crystal; case; theory; remark; ¹¹⁵In quadrupolar coupling constant C_Q [MHz]
In-Zn-O in the amorphous phase (In:Zn at. ratio 2:1); "In atom (bonded to 5 O and 1 H; to 5 O without the defect; 2.31 Å from the defect) at an O vacancy holding two H (charge 0; as two H on metals; the missing O was bonded to 4 In; nearest metals In at 1.9 Å, In at 2.1 Å, In at 2.4 Å, In at 2.6 Å and In at 3.4 Å)"; LAK on r2SCAN geometries; "such values missed their lab check, which had only other elements; a learned potential made the glass; the sign means little, as η is near 1"; 115
In-Ga-O in the amorphous phase (In:Ga at. ratio 2:1); "In atom (bonded to 5 O; to 6 O without the defect; 2.39 Å from the defect) at an O vacancy (charge +2; the missing O was bonded to 3 In and 1 Ga; nearest metals In at 2.4 Å, Ga at 2.5 Å, In at 2.5 Å, In at 2.6 Å and Ga at 3.3 Å)"; LAK on r2SCAN geometries; "such values missed their lab check, which had only other elements; a learned potential made the glass; includes a lasting rearrangement of the glass"; 355